Computed values

Calculations on Y₃Si₅ON₉ in Pbcm with r2SCAN meta-GGA yield a K0 of 185 GPa.
Calculations on Mn₅Co₆As in Cmmm with r2SCAN meta-GGA yield a K0 of 205 GPa.
With r2SCAN meta-GGA, we obtain for Sc8As4S3 in R-3m a K0 of 87 GPa.
Calculations on CaCoTi(PO4)3 in R3c with r²SCAN+U yield a K0 of 135 GPa.